Calculated properties

Cr2TaS6 in P-31m, No. 162 | r²SCAN+D3(BJ) (remark: doubtful: the cell and its end members may not have kept one structure) | energy of mixing from TaS2 and CrS2 in the P-3m1 structure -253.5 meV/atom